Calculated properties

formula	symmetry	system	theory	result
hexagonal titanium gallium silicide Ti₆GaSi	P6̄m2, No. 187	neutral Ti monovacancy (V(Ti)) (site 1 of 2), 24-atom cell	optB88-vdW	density of electronic states g(E) within roughly 0.4 eV on either side of the Fermi level 1.126 states/eV per atom
orthorhombic Sc₅SbAs₃S	Imm2, No. 44	-	MACE-MPA-0 (machine-learned potential)	shear sound speed (polycrystalline) 3.329 km/s; Debye temperature from elastic constants 396.8 K
rhombohedral indium gold cobalt antimonide In₂AuCoSb₂	R3̄m, No. 166	-	r2SCAN	density of electronic states g(E) within roughly 0.2 eV on either side of the Fermi level 0.442 states/eV per atom
monoclinic cesium strontium nitride CsSrN₉	C2/c, No. 15	neutral N monovacancy (V(N)) (site 3 of 5), 44-atom cell	r2SCAN+D3(BJ)	net magnetic moment of the simulation cell (spin only) 1 μ_B; largest local magnetic moment (spin contribution) 0.171 μ_B